PdAuIn (R-3m), (11-20) surface, 8.8 Å film by PBEsol -> surface energy σ 0.89 J/m^2
Pd₃SbO₈ (R-3m, #166), Hᵢ⁰, 24-atom simulation cell by MS-B86bl -> average DOS within approximately ±0.4 eV of the Fermi level 0.272 states/eV per atom
OsAlO₄ (P2₁/c, #14) by HSE06 -> magnetic moment 0.17 Bohr magnetons per atom
Ti5Se4 (I4/m), (110) surface, 20.3 Å film by r2SCAN -> WF 3.56 eV
RbLiZnS₂ (F222, #22) by GW (G0W0 from HSE06) -> theoretical Eg 4.50 eV
orthorhombic perovskite YGaO₃, Ba(Y), site fraction 1/8 by DD-r2SCANH -> theoretical maximum gap around the Fermi energy 4.989 eV, theoretical electronic gap between occupied and empty levels 0.957 eV, net spin magnetic moment per cell 1 μ_B, largest local magnetic moment (spin contribution) 0.303 μ_B
AgP₃O₈ (C2/m, #12), Pt(Ag), site fraction 1/4 by PBEsol -> theoretical electronic gap between occupied and empty levels 0.169 eV
La₄B₂O₅ (C2/m, #12) by PBEsol -> mass density 7.037 g/cm3, avg. NN distance rNN 1.934 Å, a-axis length 12.12 Å, lattice parameter b 3.731 Å, cell parameter along the c axis 8.963 Å, ∠(a, c) of the conventional cell 130.1 deg